Computed values

Compound  Symmetry  Case  Functional  Remark  Maximum atomic magnetic moment [μB]
ditantalum silicide (Ta2Si)  I4/mcm, No. 140  unsupported nanowire of diameter 0.83 nm with its axis along [100], made, 21 atoms/cell, cell formula Ta14Si7  RPBE on rescaled r2SCAN geometries  functionals differ widely on its moments  0.00